{"compound": "bare α-Al2O3(0001)", "system": "ligand transfer O* + Hacnac → O-H* + acnac* (acnac = 4-iminopent-2-en-2-olate), which hands acnac to a top Al atom (originally bonded to 3 O), 1.37 nm² cell", "method": "RPBE//r²SCAN+rVV10", "remark": "not checked against measurements", "initial-state adsorption energy E_ads (negative values indicate binding) [eV]": -1.15, "reaction energy from the separated reactants to the product [eV]": -1.50, "ΔE_rxn (reactants at infinite separation → product, lowest-energy surface found) [eV]": -1.54}